* unimolecular decomposition of NbOF2(g) to NbF2(g) and O(g): CCSD(T)//ωB97X-D3(BJ) (remark: not checked against measurements; some of this molecule's thresholds have a large triples correction) bond dissociation energy D_0 7.33 eV
* pristine TiC(100), (dimethylamino)trimethylsilane adsorbed, A = 1.21 nm² per cell: r2SCAN+rVV10 Δμ per cell on adsorption (positive for positive end outward) 0.53 e Å, adsorbate-induced work function shift -0.77 eV, zero-point correction to the adsorption energy, ΔE_ZPE 0.06 eV, ΔS_ads^harm at 250 °C, 1 bar -211 J/(mol K)
* the reaction SiH3Cl* → SiH3* + Cl* on Si/Ti-terminated Ti5Si3(0001): optB88-vdW//rev-vdW-DF2 (remark: not checked against measurements; the program warned about an electronic state) reaction energy with each species adsorbed separately -1.51 eV
* gas-phase dissociation AlBr3(NHMe2) → AlBr3 + HNMe2: PBE0-D3(BJ)//ωB97X-D3(BJ) (remark: not checked against measurements) bond dissociation energy D_0 1.83 eV
* NH3 adsorbed on Ru(0001) precovered with 1.3 dmpd per nm², 1.59 nm² cell, dmpd: 2,4-dimethylpentadienyl: rev-vdW-DF2 (remark: this method missed its lab check on clean surfaces; the clean surface's cell may differ in width) weakening of adsorption relative to the clean surface (positive if weaker) 0.31 eV
* pristine W(110), reaction HfCl4 → HfCl3* + Cl* at a full inhibitor layer of isopropanol (bound by iPrOH → C3H7O* + ½ H2; 4.0 per nm²), less one molecule per cell,, at a gas pressure of 10 Pa, in a 1.48 nm² simulation cell: transition-state theory on optB88-vdW//r2SCAN+rVV10 (remark: not checked against measurements; an unconfirmed saddle; with estimated vibrations) common logarithm of the net per-site reaction rate in s⁻¹ at 150 °C, competition from other reactions ignored 4.2, common logarithm of the net per-site reaction rate in s⁻¹ at 250 °C, competition from other reactions ignored 4.1, common logarithm of the net per-site reaction rate in s⁻¹ at 350 °C, competition from other reactions ignored 3.7
* GaMe2(OiPr) adsorbed on bare Cu(111), adsorbed without dissociation, 0.67/nm²: rev-vdW-DF2 (remark: the same calculation in r2SCAN+rVV10 missed its lab check; counts from the monomer, though the vapour can be largely dimers) Ead (negative values indicate attraction to the surface) -1.25 eV
* amorphous phase of Si3N4, reaction Si-N + HF → Si-F + H-N of one molecule with one Si-N bond, one bond selected for low ETS, r = 1.78 Å, CN(attacked Si) = 4 N, CN(leaving N) = 3 Si, θ(Si–N–Si) = 116° and 125° relative to the bond: r2SCAN+rVV10 (remark: a learned potential made the glass) ΔE_ZPE (free gas + empty glass → pre-reactive complex) 0.05 eV
* product adduct in the gas-phase ligand-exchange reaction of TiCl4 with AlI3 to give TiCl3I and AlClI2, multiplicity = 1: ωB97M-V//ωB97X-D3(BJ) (remark: not checked against measurements) relative enthalpy at 298 K (vs. separated reactants) -48.2 kJ mol⁻¹
* RuAl [Pm-3m], antisite Al on the Ru sublattice (AlRu): r²SCAN ΔV_rel, 216-site supercell 3.0 Å^3, separation between the defect atom and its nearest Al neighbour 2.72 Å, Q_Bader(Al), defect atom 0.77 e
* bare Mo(110), N atom (in C2H6N; bonded to 2 C, and to 2 Mo of the surface) of the adsorbed product of the step Hf(NMe2)4 → Hf(NMe2)3* + NMe2*, coverage 0.89 per nm²: r2SCAN on r2SCAN+rVV10 geometries (remark: the product may have lower forms) Bader charge on N in the ground state -1.23 e, Bader charge on N in the core-hole state, including the charge of the hole -1.19 e, Bader electrons gained by the adsorbate upon core-hole creation (overestimates the charge transfer) 0.62
* gaseous CoCp(CO)(NH3): PBE0-D3(BJ) (remark: a ground state's spin is unsure) singlet–triplet energy difference E(S) − E(T) 12.7 kJ mol⁻¹
* gas-phase reaction Sb(SiMe3)3 + HF → Sb(SiMe3)2F + SiHMe3: ωB97M(2)//PBE0-D3(BJ) (remark: not checked against measurements) heat of reaction at 298 K (ΔH, negative if exothermic) 27.3 kJ mol⁻¹
* (-111)-oriented monoclinic ZrO2 after surface hydroxylation (4.5 × 10¹⁴ OH/cm² in bridging sites), surface O atom (bonded to H and Zr, and to Si of the adsorbate; 0.9 Å above the adsorbate-free surface's top heavy atom) beside reacted SiHCl3 (split into Cl2HSi (on O and Zr) and Cl (on Zr)), at a coverage of 0.75/nm²: PBEsol ΔSCF on r2SCAN+rVV10 geometries (remark: its lab check passed, but had no case like this; other products may be lower) O 1s core ionization energy (relative to the vacuum level of the surface with no adsorbate, calibrated using one experimental peak) 537.27 eV, EB(O 1s) − EB(substrate O 1s) 2.44 eV
* gas-phase dissociative electron attachment e⁻ + HNEtMe → C2H5⁻ + NHMe, parent molecule: ethylmethylamine: PBE0-D3(BJ)//ωB97X-D3(BJ) (remark: not checked against measurements) thermodynamic energy threshold E_thr at 0 K 3.70 eV
* C2H6 on tetragonal WSi2(112) with Si termination: r2SCAN+rVV10//rev-vdW-DF2 (remark: the same calculation in rev-vdW-DF2 missed its lab check) adsorption energy, with more negative values meaning stronger binding -0.24 eV, formation energy w.r.t. CH4(g) + H2(g) 0.56 eV
* diamond-cubic Ge [Fd-3m], Zn interstitial defect (Zn_{i}), overall spin moment 1 μB when the defect charge is +1, 0 μB when it is 0: r²SCAN (remark: such barriers missed their lab check, and real ones can be far lower) non-radiative electron-capture barrier by Marcus theory, starting from charge state +1 1.66 eV, classical activation energy for hole capture at charge 0, from the CC diagram 0.66 eV, Marcus barrier for hole capture in charge state 0 0.86 eV
* AlN [P63mc], ordered alloy with Mn substituting for 1 of 8 Al atoms, wurtzite-type, uncharged Al7MnN8 cell in space group P3m1, [0001] tensile loading with all other stresses relaxed to zero: r²SCAN true stress at 15% tensile strain 38.5 GPa, true stress at 16.2% tensile strain 39.3 GPa, true stress at 16.7% tensile strain 39.2 GPa, true stress at 17.5% tensile strain 38.6 GPa
* a bilayer of α-In2Se3 (fourfold side down) on α-In2Se3 (fourfold side up) sliding from AcBbA BcCaB to AcBbA CaAbC stacking, at -4% biaxial strain, sites lettered from the bottom, anions in capitals: optB86b-vdW (remark: not checked against measurements; a layer's own planes slip at some shifts, so it may keep its form only by symmetry; sensitive to the choice of valence shells) Frenkel-Kontorova shear soliton energy 0.596 eV/nm, tensile domain wall energy γDW from the Frenkel-Kontorova model 1.139 eV/nm, Frenkel–Kontorova width of a tensile-type domain wall 7.38 nm
* surface reaction Pt(CO)2(a) → Pt(CO)(a) + CO(a) over Si-terminated PtSi(011) (axes b < a < c): RPBE//rev-vdW-DF2 (remark: this method puts whole depositions too far uphill) reaction energy with each species adsorbed separately 0.20 eV
* cyclic surface species [C(CH2CH3)(SiH2)CHCHCHCH] on the Si termination of CoSi2(111): rev-vdW-DF2 (remark: this method missed its lab check) formation energy E_f with respect to gaseous CH4, SiH4 and H2 5.92 eV
* HfO2 [Pca21], interstitial O, charge -1, spin 1/2, about C1 symmetry, nucleus: O with 3 Hf at 2.03 to 2.18 Å, 2.37 Å from the atom with the most spin: HSE (remark: this charge is never the stable one; the electron may be partly the host's own) integrated p spin density inside the atomic PAW sphere 0.014 electrons
* amorphous mixed oxide of indium, gallium and zinc in the atomic proportions 5:1:3, Zn atom (bonded to 4 O at 1.86 to 2.10 Å), melt-quench model no. 4, without defects: LAK on r2SCAN geometries (remark: such values missed their lab check; a learned potential made the glass) ⁶⁷Zn NMR quadrupolar coupling parameter C_Q -28.4 MHz
* SiOCH, modeled as methylated amorphous SiO2 with 2.8 Si-CH3 and 1.4 OH per nm², reaction O-H* + TaCl5 → O-TaCl4* + HCl, A = 1.45 nm² per cell: r2SCAN+rVV10 (remark: one patch of a glass that a learned potential made; the slab may have a lower form) d(Ta–O) of the new bond in the product 1.84 Å
* Ru/β-Mo2N(001) (single adatom, clean surface): transition-state theory on RPBE with rev-vdW-DF2's prefactor (remark: the same calculation in r2SCAN+rVV10 missed its lab check on barriers) surface-diffusion hop rate per path, lowest-barrier direction, 25 °C 0.015 s⁻¹, surface-diffusion hop rate per path, lowest-barrier direction, 100 °C 9.8 s⁻¹, surface-diffusion hop rate per path, lowest-barrier direction, 250 °C 16000 s⁻¹, surface-diffusion hop rate per path, lowest-barrier direction, 400 °C 990000 s⁻¹
* gas-phase dissociation MnMe(CO)3 → MnMe(CO)2 + CO: PBE0-D3(BJ)//ωB97X-D3(BJ) (remark: not checked against measurements; a ground state's spin is unsure) bond dissociation energy D_0 0.77 eV
* fluorinated m-HfO2(-111) with 18.3 F/nm², reaction Hf* + 4 F* + 2 Ga(NMe2)3(g) → Hf vacancy + HfF2(NMe2)2(g) + 2 GaF(NMe2)2(g) at a top Hf atom (originally bonded to already come out onto the surface, 6.3 Å from its site, and has 6 F), rebuilt surface geometry, in-plane cell area 1.31 nm²: ωB97M-V//r2SCAN+rVV10 (remark: r2SCAN+rVV10 missed its lab check on which materials etch; the surface has many rebuilt forms, and lower ones may exist; the surface is metastable, as it has a lower form) overall reaction energy per atom removed 3.80 eV
* a shorted capacitor of tetragonal (P4mm) BaTiO3 (001) between SrO-ended SrRuO3(001) electrodes, 17 cation planes thick, ending in TiO2, at -3% biaxial strain, cubic perovskite SrRuO3 strained to fit the film, abrupt single-domain model: TASK on r2SCAN+rVV10 geometries (remark: not checked against measurements; sensitive to spin; carriers spilled into the film in r2SCAN+rVV10, so barriers and fields reflect a pinned band edge, not the interface) normal component of the electric field within the film (negative if directed against the polarisation) -4.8 MV/cm
* gas-phase oxygen transfer Ir(acac)(CO) + N2O → IrO(acac)(CO) + N2, acac: acetylacetonate: transition-state theory with Eckart tunneling on ωB97M-V//ωB97X-D3(BJ) (remark: this method missed its lab check on rates; needs a change of spin, so may be far slower; strong spin-orbit coupling is left out) log10 of the HPL rate coefficient (cm³ molecule⁻¹ s⁻¹) on the singlet PES at 100 °C -16.3, log10 of the HPL rate coefficient (cm³ molecule⁻¹ s⁻¹) on the singlet PES at 200 °C -15.8, log10 of the HPL rate coefficient (cm³ molecule⁻¹ s⁻¹) on the singlet PES at 300 °C -15.5, log10 of the HPL rate coefficient (cm³ molecule⁻¹ s⁻¹) on the singlet PES at 400 °C -15.2
* an O vacancy near the interface of ZrO2/SiO2 on Si(001), 2.2 Å into the amorphous SiO2 from interface 1, the upper (001) face of Si against SiO2, at a site bonded to 2 Si: HSE (remark: one site in one model) total spin moment in charge state 0 0.00 Bohr magnetons, minimum Si–Si distance across the vacancy (q = 0) 2.51 Å
* the gas-phase protolysis SiH(CH3)3 + N2H4 → SiH(CH3)2(NHNH2) + CH4: transition-state theory with Eckart tunneling on PW6B95-D3(BJ)//ωB97X-D3(BJ) (remark: the same calculation in ωB97M-V missed its lab check on rates) log₁₀[k∞(100 °C)/(cm³ molec⁻¹ s⁻¹)] -40.9, log₁₀[k∞(200 °C)/(cm³ molec⁻¹ s⁻¹)] -35.2, log₁₀[k∞(300 °C)/(cm³ molec⁻¹ s⁻¹)] -31.5, log₁₀[k∞(400 °C)/(cm³ molec⁻¹ s⁻¹)] -28.8
* Si(100) 2×1 with both atoms of every dimer bearing one H, etch step (*Si)2(*SiH)SiH + Cl2(g) → (*Si)2SiHCl + *SiHCl (Cl2 breaking the Si-Si dimer bond), surface area of 1.18 nm² per cell: HSE06-D3(BJ)//r2SCAN+rVV10 with a CCSD(T) cluster correction (remark: not checked against measurements) pre-reaction adsorption energy, negative for a bound state -0.20 eV, reaction energy from the separated reactants to the product -3.52 eV